Simulation summary

compound, method, remark, bond cleavage energy at 0 K [eV]
the gas-phase dissociation W(CO)(N2) → W(CO) + N2, r2SCAN-D4//ωB97X-D3(BJ), not checked against measurements; a ground state's spin is unsure, 1.16
gas-phase dissociation SiH2(NHMe2) → SiH(NHMe2) + H, B2GP-PLYP-D3(BJ)//ωB97X-D3(BJ), not checked against measurements, 3.25
TaCl4Br → TaCl4 + Br (gas phase), B2GP-PLYP-D3(BJ)//ωB97X-D3(BJ), not checked against measurements, 3.11
TiH2F2 → TiHF2 + H (gas phase), PBE0-D3(BJ)//ωB97X-D3(BJ), not checked against measurements, 2.27